r2SCAN+rVV10 run on Pca2_1 HfO2 (010) slab in vacuum (6 cation layers), c as the polar axis, lateral cell dimensions optimized, areas of the unrelaxed slab, no adsorbates (remark: not checked against measurements; the k-mesh can miss a band edge) finished: IP (average of both sides) = 7.49 eV, χ (mean of both faces) = 3.20 eV, calculated VBM–CBM gap (counting any surface states) = 4.30 eV
r2SCAN+rVV10 run on Pca2_1 Hf0.5Zr0.5O2 (011) slab in vacuum (6 cation layers), P ∥ c, alt. Hf/Zr planes, 1×2 cell, 1 O²⁻ per 75 Å² relocated from (−) face to (+) face (remark: the same calculation in HSE06 missed its lab check; the k-mesh can miss a band edge) finished: E_vac − E_VBM(bulk) at the positive polar surface = 6.42 eV, IP (bulk VBM, P⁻ surface) = 6.13 eV
HSE06 on r2SCAN+rVV10 geometries run on a free-standing (011) film of 7 cation layers cut from monoclinic (P21/c) ZrO2, bare (remark: this method missed its lab check; the k-mesh can miss a band edge) finished: ionisation potential from the bulk valence band maximum at the higher-vacuum-level face = 7.35 eV, ionization energy (IE) from the bulk VBM to the lower of the two faces' vacuum levels = 6.94 eV
one-shot HSE06 on r2SCAN+rVV10 orbitals and geometries run on a free-standing (0001) film of 8 cation layers cut from α (corundum, R-3c) Al2O3, indexed on a 4.8 × 4.8 × 13.0 Å cell, with 3 H2O taken up on each face per 20 Å² cell (remark: not checked against measurements; sensitive to the arrangement of H; the k-mesh can miss a band edge) finished: IP (average of both sides) = 6.34 eV
r2SCAN+rVV10 run on a free-standing (101) film of 4 cation layers cut from anatase (I41/amd) TiO2, bare (remark: not checked against measurements; the k-mesh can miss a band edge) finished: IP (average of both sides) = 7.74 eV, χ (mean of both faces) = 5.00 eV, calculated VBM–CBM gap (counting any surface states) = 2.74 eV
one-shot HSE06 on r2SCAN+rVV10 orbitals and geometries run on unsupported 16-cation-layer slab model of the rutile (P42/mnm) GeO2 (001) surface, zero adsorbate coverage (remark: not checked against measurements; the k-mesh can miss a band edge) finished: IP (average of both sides) = 8.06 eV, χ (mean of both faces) = 5.41 eV, calculated VBM–CBM gap (counting any surface states) = 2.64 eV
r2SCAN+rVV10 run on a free-standing (110) film of 8 cation layers cut from cubic (fluorite, Fm-3m) CeO2, with 4 H2O taken up on each face per 42 Å² cell (remark: not checked against measurements; sensitive to the arrangement of H; the k-mesh can miss a band edge) finished: IP (average of both sides) = 6.65 eV, χ (mean of both faces) = 4.47 eV, calculated VBM–CBM gap (counting any surface states) = 2.18 eV